GaIrLi2 (F-43m)
functional: DFT (PBE)
ρ: 8.52 g/cc
energy relative to the most stable decomposition products: -85 meV/atom
cohesion energy: 3.71 eV atom⁻¹
total density of states (TDOS) at E_F: 0.29 per eV per atom

SnLi2F6 (P-31m)
functional: r2SCAN+rVV10
ρ: 4.36 g/cc
energy relative to the most stable decomposition products: -82 meV/atom
cohesion energy: 4.37 eV atom⁻¹

Pa3Sb (Pm-3m)
functional: DFT (PBE)
ρ: 13.85 g/cc
cohesion energy: 6.24 eV atom⁻¹
total density of states (TDOS) at E_F: 1.99 per eV per atom

YBiO2Br2 (P21/m)
functional: r2SCAN meta-GGA
ρ: 6.29 g/cc

Ga2BeI4 (P21)
functional: r2SCAN+rVV10
ρ: 4.63 g/cc
energy relative to the most stable decomposition products: 62 meV/atom
cohesion energy: 2.68 eV atom⁻¹

Ir2ThB2 (Fddd)
functional: DFT (PBE)
ρ: 13.92 g/cc
cohesion energy: 7.42 eV atom⁻¹
total density of states (TDOS) at E_F: 0.53 per eV per atom

PtIr2Hf (P4/mmm)
functional: r2SCAN meta-GGA
ρ: 20.36 g/cc
energy relative to the most stable decomposition products: 4 meV/atom
total density of states (TDOS) at E_F: 0.39 per eV per atom

CuSbS2 (C2/m)
functional: DFT (PBE)
ρ: 4.74 g/cc
cohesion energy: 3.31 eV atom⁻¹
observed: CuSbS2 (orthorhombic, Pnma): density = 4.98 g/cm³

Bi2Si3O9 (P63/m)
functional: r2SCAN meta-GGA
ρ: 5.56 g/cc
energy relative to the most stable decomposition products: 3 meV/atom
cohesion energy: 5.60 eV atom⁻¹

Ta3ScN6 (C2/m)
functional: r2SCAN meta-GGA
ρ: 8.93 g/cc
energy relative to the most stable decomposition products: 191 meV/atom
cohesion energy: 6.93 eV atom⁻¹

Mg2SnSe4 (Pnma)
functional: r2SCAN+rVV10
ρ: 4.59 g/cc
energy relative to the most stable decomposition products: 11 meV/atom
cohesion energy: 3.58 eV atom⁻¹

CoKO2 (P4/nmm)
functional: r2SCAN+rVV10
ρ: 3.87 g/cc
energy relative to the most stable decomposition products: 23 meV/atom
cohesion energy: 4.40 eV atom⁻¹
observed: density = 3.65 g/cm³ (tetragonal, powder, directly measured, not X-ray density)